Computed values

borophosphosilicate glass with three B and two P to 14 Si (modelled as Si28B6P4O75), one He atom
functional: r²SCAN on r²SCAN+rVV10 geometries
remark: not checked against measurements; the glass is a bond-switching model
gas permeation barrier, taken as the maximum insertion energy along the easiest path through the glass with respect to the free gas (median of 5 supercells): 0.22 eV
median diffusion barrier over 5 cells (highest point on the lowest-barrier path through the glass, relative to the lowest-energy site): 0.22 eV

3-layer stack of InSe in AbbA BaaB AbbA stacking, stacking listed bottom to top, anions in uppercase
functional: r²SCAN+rVV10
remark: not checked against measurements
valence-band maximum (VBM) energy referenced to the upper vacuum level, at a fraction 0.15 of the path from Γ to K: -5.822 eV
VBM weight on layer 1 from the bottom: 26 %
VBM weight on layer 2 from the bottom: 49 %
VBM weight on layer 3 from the bottom: 26 %
conduction band edge at Γ with respect to the vacuum level above the slab: -4.498 eV
layer-resolved CBM weight (layer 1, numbered bottom to top): 30 %

gaseous Hf(OtBu)3⁻, singlet, anion of: tris(tert-butoxo)hafnium
functional: ωB97X-D3(BJ)
zero-point energy E_ZP: 10.216 eV

amorphous In-Zn oxide (In:Zn = 1:1), In atom (bonded to 5 O; to 4 O without the defect; 3.92 Å from the defect) at an O vacancy (charge 0; the missing O was bonded to 2 In and 1 Zn; nearest metals In at 1.7 Å, Zn at 2.0 Å, In at 2.2 Å, In at 3.1 Å and Zn at 3.8 Å)
functional: r2SCAN
remark: such values missed their lab check, which had only other elements; a learned potential made the glass
quadrupole coupling constant C_Q of ¹¹⁵In: -226 MHz
EFG asymmetry parameter η: 0.42

low-density amorphous structure of InGaZnO4 at 5.24 grams per cubic centimetre, Ga atom (bonded to 4 O; 3.55 Å from the defect) at interstitial H (charge +1; as a hydroxyl; nearest metals Ga at 2.3 Å, Zn at 2.6 Å, In at 2.6 Å, Zn at 3.1 Å and Zn at 3.4 Å)
functional: r2SCAN
remark: not checked against measurements; a learned potential made the glass; without the cell's charged background, about 0.2 eV higher per unit of positive charge; with the core hole its sign may differ
initial-state Ga 1s binding energy relative to the average for gallium in the defect-free film: -0.22 eV
initial-state ΔBE(Ga 1s) vs. the same atom without the defect: 0.11 eV

amorphous HfO2 with 6.7 OH per nm², after replacing 6.7 OH per nm² by F, removal of one surface atom as HfF4(g), 1.20 nm² cell
functional: r²SCAN+rVV10
remark: not checked against measurements; a rebuilt layer, which a real surface needn't reach; an upper bound; one patch of a glass that a learned potential made
removal energy of the most easily removed site found, with surface species providing any ligands: 6.18 eV

Li-Pt compound LiPt7 [Fm-3m]
functional: HSE06
remark: not checked against measurements; this method has a lower state, which isn't used
combined area of the spin-up and spin-down Fermi surfaces: 50.5 Å⁻²
mean Fermi velocity v_F: 6.46 ×10⁵ m/s
Fermi-level DOS per atom: 0.924 states/(eV atom)

RuAl (CsCl type) (1 1 1) APB, Ru-rich, displacement vector 1/2[1 -1 1]
functional: LAK + Landauer transport
remark: the same calculation in r2SCAN missed its lab check on pure metals' clean boundaries
ASR (area-specific resistance): 3.67 fΩ m²
mean electron reflection probability: 83.6 %
area-normalized Landauer conductance: 0.2277 ×10¹⁵ S/m²

HF-assisted water attack on SiH2(SiH3)–F (molecular model of halogen-etched silicon) with Si–F bond rupture in aqueous solution, plus 3 explicit H2O, etchant conc. 1 M, proceeding associatively
functional: ωB97M-V/C-PCM//B3LYP-D4
remark: this method missed its lab check; the change with temperature is unreliable
log10 of the Eyring rate constant per bond (s⁻¹) at 80 °C and 1 M etchant: 1.5

aqueous conversion of [RuF2(H2O)4]²⁺ (octahedral, triplet) to [RuF2(H2O)4]²⁺ (octahedral, singlet)
functional: LC-ωPBE-D3(BJ)/SMD//B3LYP-D4 with no outer waters
remark: not checked against measurements
Gibbs energy change under standard-state conditions at 25 °C: 106.1 kJ mol⁻¹

amorphous 10:1:1 indium-gallium-zinc oxide, O atom (neighbours In at 2.15 Å (which has 3 O), In at 2.17 Å (5 O), In at 2.19 Å (5 O), In at 2.37 Å (6 O); 2.45 Å from the defect) at an O vacancy (charge 0; the missing O was bonded to 3 In; nearest metals In at 1.5 Å, In at 1.9 Å, In at 2.6 Å, In at 3.0 Å and In at 3.5 Å)
functional: LAK ΔSCF on r²SCAN geometries
remark: not checked against measurements; a learned potential made the glass
O 1s core-level binding energy shift relative to the O average in the defect-free film: 0.08 eV

(101)-oriented α-cristobalite SiO2 with a single-silanol surface concentration of 4.9 × 10¹⁴ cm⁻², C atom (in C9H23HfN3; bonded to 3 H and N; C-N 1.45 Å; one of 2 alike) of the adsorbed product of the step O-Hf(NEtMe)3* + H → O-Hf(NEtMe)2(NMeCHMe)* + H2 (earlier: Hf(NEtMe)4 binds at O-H and loses NEtMe as HNEtMe), surface concentration Γ = 0.61 nm⁻²
functional: r²SCAN on r²SCAN+rVV10 geometries
remark: the product may have lower forms
ground-state Bader charge of C: 0.38 e
Bader charge on C in the core-hole state, including the charge of the hole: -0.73 e
Bader electron gain ΔN of the adsorbate in response to core ionization (overestimates the transferred charge): 0.09
full span of initial-state C 1s XPS shifts within the set of like atoms (highest − lowest): 0.14 eV

diamond cubic Si [Fd-3m], Li on Si's site, charge -1, 2 unpaired electrons, no free-carrier scattering, 1e20 defects/cm³
functional: HSE06 (partly with r²SCAN force constants) + T-matrix and Boltzmann transport
remark: the same calculation in r2SCAN missed its lab check on dopants that give free carriers; leaves out scattering by the defect's spin or reorientation; rough, as its electronic state depends on the k-points; rough, as an atom is too loosely held to be harmonic
average phonon-defect scattering rate at 1 THz due to the mass difference only: 0.014 ns⁻¹
average phonon-defect scattering rate at 1.5 THz due to the mass difference only: 0.073 ns⁻¹
average phonon-defect scattering rate at 2 THz due to the mass difference only: 0.24 ns⁻¹
average phonon-defect scattering rate at 3 THz due to the mass difference only: 1.5 ns⁻¹
average phonon-defect scattering rate at 4 THz due to the mass difference only: 8.3 ns⁻¹
average phonon-defect scattering rate at 6 THz due to the mass difference only: 36 ns⁻¹

dissociative electron ionisation of an isolated Co(CO)3(NO) molecule into Co(CO)2(NO)⁺, neutral CO and 2 outgoing electrons
functional: r²SCAN-D4//ωB97X-D3(BJ)
remark: not checked against measurements
thermodynamic threshold energy at 0 K: 10.03 eV

single Cd atom on freestanding monolayer h-BN with a tetravacancy (one B and its three nearest neighbours missing)
functional: rev-vdW-DF2 on r²SCAN+rVV10 geometries
remark: not checked against measurements
energy barrier for passing through the monolayer from the landing site: 2.77 eV

isolated slab with 6 metal-atom layers built from bulk ferroelectric Pca21 ZrO2 in the (100) orientation, polar axis ∥ c, double-sided NH3 adsorption at 2 per 26 Å² per face
functional: r²SCAN+rVV10
remark: not checked against measurements; the lowest empty level may be a vacuum state; sensitive to the arrangement of H; the k-mesh can miss a band edge
electron affinity χ (two-surface average): 0.49 eV
calculated electronic band gap (counting any surface states): 3.97 eV